Crystal & Symmetry & Theory & Remark & Highest-frequency Γ mode without LO–TO splitting [cm-1] \\
\hline
Al₂Ga₃InP₆ & #8 & HSE06 hybrid DFT & without LO-TO splitting & 447 \\